compound	symmetry	system	functional	result
AuCuS3Se (001) surface	P2_1/m, No. 11	7.6 Å thick film	HSE	average nearest-neighbour interatomic distance 2.201 Å; geometric slab thickness excluding atomic radii 5.622 Å; minimum nearest-neighbour distance 2.058 Å
Ti3TaRu2	P4/mmm	(110) surface, 8.6 Å film	r²SCAN	average nearest-neighbour interatomic distance 2.594 Å; geometric slab thickness excluding atomic radii 6.571 Å; minimum nearest-neighbour distance 2.524 Å
Ge2ScY (110) surface	Pmc2_1, No. 26	9.4 Å thick film	r²SCAN	average nearest-neighbour interatomic distance 2.683 Å; geometric slab thickness excluding atomic radii 8.352 Å; minimum nearest-neighbour distance 2.488 Å
SrIr2CuGa4	R-3m	(11-20) surface, 4.2 Å film	r²SCAN	average nearest-neighbour interatomic distance 2.544 Å; geometric slab thickness excluding atomic radii 2.687 Å; minimum nearest-neighbour distance 2.411 Å
C2Ca2Ni (010) surface	P-3m1, No. 164	4.4 Å thick film	GGA-PBEsol	average nearest-neighbour interatomic distance 1.884 Å; geometric slab thickness excluding atomic radii 2.929 Å; minimum nearest-neighbour distance 1.309 Å
NiTa2O6 (nickel tantalate)	P4_2/mnm, No. 136	(100)-oriented surface, 4.7 Å thick film	HSE	average nearest-neighbour interatomic distance 1.873 Å; geometric slab thickness excluding atomic radii 4.399 Å; minimum nearest-neighbour distance 1.803 Å
NiPd4	-	(001) thin film, approx. thickness: 9 Å, orientation: {100} (parent cubic basis), substitution: Au for outermost Pd	GGA-PBEsol	average nearest-neighbour interatomic distance 2.624 Å; out-of-plane distance between the outermost atoms 7.615 Å; distance from a substituted site to the nearest host atom in the film 2.854 Å
Al2InP2Sb (100) surface	Imm2, No. 44	12.3 Å thick film	HSE	average nearest-neighbour interatomic distance 2.435 Å; geometric slab thickness excluding atomic radii 11.26 Å; minimum nearest-neighbour distance 2.325 Å
Hf6FeNi	I4/mmm	(100) surface, 8.9 Å film	r²SCAN	average nearest-neighbour interatomic distance 2.682 Å; geometric slab thickness excluding atomic radii 6.683 Å; minimum nearest-neighbour distance 2.540 Å
W2NiP3	C2/m	(100) surface, 6.1 Å film	r²SCAN	average nearest-neighbour interatomic distance 2.338 Å; geometric slab thickness excluding atomic radii 4.761 Å; minimum nearest-neighbour distance 2.283 Å
AuCaGa2Pd	-	(100) thin film, about 8 Å thick, orientation given in the ordered crystal's axes, with cadmium in place of the outermost gold	GGA-PBEsol	average nearest-neighbour interatomic distance 2.648 Å; out-of-plane distance between the outermost atoms 6.953 Å; distance from a substituted site to the nearest host atom in the film 2.716 Å
KTlCl2	Fm-3m	(110) surface, 10.6 Å film	HSE	average nearest-neighbour interatomic distance 3.177 Å; geometric slab thickness excluding atomic radii 8.169 Å; minimum nearest-neighbour distance 3.120 Å
CoRu2Sc3 (010) surface	Cmmm, No. 65	19.9 Å thick film	r²SCAN	average nearest-neighbour interatomic distance 2.702 Å; geometric slab thickness excluding atomic radii 17.81 Å; minimum nearest-neighbour distance 2.672 Å
AgRhTi4	-	(110) thin film, around 8 angstroms thick, outermost rhodium swapped out for iridium	GGA-PBEsol	average nearest-neighbour interatomic distance 2.653 Å; out-of-plane distance between the outermost atoms 6.449 Å; distance from a substituted site to the nearest host atom in the film 2.551 Å
BaCaGa (101) surface	P4/nmm, No. 129	8.6 Å thick film	GGA-PBEsol	average nearest-neighbour interatomic distance 3.210 Å; geometric slab thickness excluding atomic radii 6.889 Å; minimum nearest-neighbour distance 3.026 Å
GeS5Se5Sn4	Cm, No. 8	two-dimensional structure, layer number N = 1	HSE06+D3	average nearest-neighbour interatomic distance 2.559 Å; out-of-plane distance between the outermost atoms 3.139 Å; a-axis length 3.684 Å; b lattice parameter 31.88 Å
Al3Fe4Ta (110) surface	P4/mmm, No. 123	8.3 Å thick film	r²SCAN	average nearest-neighbour interatomic distance 2.546 Å; geometric slab thickness excluding atomic radii 7.513 Å; minimum nearest-neighbour distance 2.519 Å
CdHg4SSe4 (100) surface	Imm2, No. 44	8.6 Å thick film	r²SCAN	average nearest-neighbour interatomic distance 2.573 Å; geometric slab thickness excluding atomic radii 7.173 Å; minimum nearest-neighbour distance 2.493 Å
Al2V5 (100) surface	C2/m, No. 12	13.7 Å thick film	r²SCAN	average nearest-neighbour interatomic distance 2.533 Å; geometric slab thickness excluding atomic radii 12.40 Å; minimum nearest-neighbour distance 2.425 Å
Pd3CuZn	Cmcm	(001) surface, 4.0 Å film	r²SCAN	average nearest-neighbour interatomic distance 2.536 Å; geometric slab thickness excluding atomic radii 2.098 Å; minimum nearest-neighbour distance 2.525 Å
AgInSn (110) surface	F-43m, No. 216	7.0 Å thick film	r²SCAN	average nearest-neighbour interatomic distance 2.852 Å; geometric slab thickness excluding atomic radii 4.814 Å; minimum nearest-neighbour distance 2.813 Å
TiV5	Cmmm	(100) surface, 6.4 Å film	r²SCAN	average nearest-neighbour interatomic distance 2.535 Å; geometric slab thickness excluding atomic radii 4.278 Å; minimum nearest-neighbour distance 2.496 Å
Al3CuPd2 (11-20) surface	P-3m1, No. 164	8.5 Å thick film	r²SCAN	average nearest-neighbour interatomic distance 2.554 Å; geometric slab thickness excluding atomic radii 6.474 Å; minimum nearest-neighbour distance 2.512 Å
CaLaCo4P4	P4/mmm	(101) surface, 10.6 Å film	r²SCAN	average nearest-neighbour interatomic distance 2.318 Å; geometric slab thickness excluding atomic radii 9.904 Å; minimum nearest-neighbour distance 2.085 Å
Sc4GeO8	C2/m	(100) surface, 10.1 Å film	HSE	average nearest-neighbour interatomic distance 1.930 Å; geometric slab thickness excluding atomic radii 7.734 Å; minimum nearest-neighbour distance 1.737 Å
O4SbTl (100) surface	Cmmm, No. 65	6.9 Å thick film	GGA-PBEsol	average nearest-neighbour interatomic distance 2.010 Å; geometric slab thickness excluding atomic radii 6.948 Å; minimum nearest-neighbour distance 1.902 Å
PdPt3 (10-10) surface	P6_3/mmc, No. 194	9.4 Å thick film	r²SCAN	average nearest-neighbour interatomic distance 2.690 Å; geometric slab thickness excluding atomic radii 7.155 Å; minimum nearest-neighbour distance 2.667 Å
Al2FeMn	-	(110) thin film, around 8 angstroms thick, outermost iron swapped out for chromium	GGA-PBEsol	average nearest-neighbour interatomic distance 2.340 Å; out-of-plane distance between the outermost atoms 6.553 Å; distance from a substituted site to the nearest host atom in the film 2.053 Å
GaInSSe	P3m1, No. 156	two-dimensional structure, number of layers: 4	HSE06+D3	average nearest-neighbour interatomic distance 2.495 Å; out-of-plane distance between the outermost atoms 29.90 Å; average layer-to-layer distance 8.310 Å
Cu2GaTi3 (110) surface	P4/mmm, No. 123	7.9 Å thick film	r²SCAN	average nearest-neighbour interatomic distance 2.614 Å; geometric slab thickness excluding atomic radii 6.181 Å; minimum nearest-neighbour distance 2.509 Å
Pb3SSe2 (010) surface	P2_1/m, No. 11	6.4 Å thick film	HSE	average nearest-neighbour interatomic distance 2.705 Å; geometric slab thickness excluding atomic radii 4.213 Å; minimum nearest-neighbour distance 2.500 Å
Mg5Pd6Sn	P2/m	(001) surface, 13.2 Å film	r²SCAN	average nearest-neighbour interatomic distance 2.704 Å; geometric slab thickness excluding atomic radii 11.30 Å; minimum nearest-neighbour distance 2.627 Å